DFT results

Formula; Space group; Theory; Remark; Energy of formation [eV/atom]; lab value
Ba2TiSnO6; Pmm2, orthorhombic; MACE-MPA-0 (machine-learned potential); -; -2.8; -
Pb7S2Se5; R-3m, rhombohedral; PBE; -; -0.6; -
TiTaNb2Co8; R3m, rhombohedral; PBEsol; -; -0.3; -
ordered ReSSe0.5Te0.5; P3m1, trigonal; PBE; doubtful: it includes the strain energy of another functional's geometry; -0.1; -
rhombohedral barium titanate; -; SevenNet-0 (machine-learned potential); -; -3.1; BaTiO3 (P4mm): formation enthalpy -1659.8 kJ/mol (298 K)
Sn4SSe2Te; Pm; rev-vdW-DF2; -; -0.4; -
AsGaS2Te; Imm2; PBEsol; -; -0.1; -
Tb5Eu3Pt2In2; F-43m; PBE+U; -; -0.6; -
TaWMoN3; Amm2, orthorhombic; PBEsol; -; -0.7; -
PbGe2C; R3m, rhombohedral; MACE-MPA-0 (machine-learned potential); -; 0.7; -
ordered NaTa0.5Nb0.5O3; P4/m, tetragonal; SevenNet-l3i5 (machine-learned potential); -; -2.5; -
AgAu6Mg5; P3m1, trigonal; PBEsol; -; -0.2; -